{"compound": "rhombohedral InAlO3", "space_group": "No. 161", "system": "lattice fixed to that of GaAlO3", "method": "DFT-PBEsol", "total (electronic + ionic) dielectric constant": 11.3}